[rev-vdW-DF2] reaction MoCp(CO)(NO)* → MoCp(CO)* + NO* on Mo(110) (remark: an earlier saddle may be higher): Mo-O distance in the transition state (breaking bond) = 3.14 Å, magnitude of the transition state's imaginary frequency (rigid slab) = 104 cm-1, net Bader charge on the adsorbate in the transition state = -2.13 e, zero-point correction to the forward barrier = -0.02 eV
[rev-vdW-DF2] MoOBr2(ads) → MoBr2(ads) + O(ads) on Si-terminated tetragonal MoSi2(112): Mo-O distance in the transition state (breaking bond) = 2.25 Å, magnitude of the transition state's imaginary frequency (rigid slab) = 79 cm-1, net Bader charge on the adsorbate in the transition state = -1.93 e, zero-point correction to the forward barrier = -0.02 eV
[rev-vdW-DF2] MoO(OH)Cl2* → Mo(OH)Cl2* + O* on the Mo/N-terminated β-Mo2N(001) surface (remark: the program warned about an electronic state): Mo-O distance in the transition state (breaking bond) = 3.63 Å, magnitude of the transition state's imaginary frequency (rigid slab) = 84 cm-1, net Bader charge on the adsorbate in the transition state = -1.52 e, zero-point correction to the forward barrier = -0.04 eV
[rev-vdW-DF2] fragmentation of adsorbed MoO(OH) into MoO and OH adspecies on Si-terminated Mo3Si(110): Mo-O distance in the transition state (breaking bond) = 3.41 Å, magnitude of the transition state's imaginary frequency (rigid slab) = 64 cm-1, net Bader charge on the adsorbate in the transition state = -1.52 e, zero-point correction to the forward barrier = -0.03 eV